Q: What does rev-vdW-DF2 give for EtCp adsorbed on Ru(0001)?
A: The minimum adsorbate–surface H–Ru distance is 1.93 Å, the minimum adsorbate–surface C–Ru distance is 2.16 Å, the maximum C-C bond length within the adsorbate is 1.52 Å and the C–H bond length in the adsorbate is 1.16 Å.